Calculated properties

amorphous In-Ga-Zn oxide (In:Ga:Zn = 3:2:1), Ga atom (bonded to 5 O; 2.96 Å from the defect) at interstitial H (charge -1; as a hydroxyl; nearest metals In at 2.6 Å, In at 2.6 Å, Ga at 2.7 Å, In at 2.7 Å and Ga at 3.0 Å) by HSE06 on r²SCAN geometries (remark: such values missed their lab check; a learned potential made the glass; it may ionize in a larger cell; metals trap two of the electrons, and in HSE06 such forms are almost never as stable as charge +1) -> ⁷¹Ga C_Q -16.9 MHz
Ga-Zn-O in the amorphous phase (Ga:Zn at. ratio 1:1), Ga atom (bonded to 4 O at 1.81 to 1.92 Å) (the 4th highest in coupling of 6 such), defect-free, quenched sample 3 by HSE06 on r²SCAN geometries (remark: such values missed their lab check; a learned potential made the glass) -> ⁷¹Ga C_Q -17.5 MHz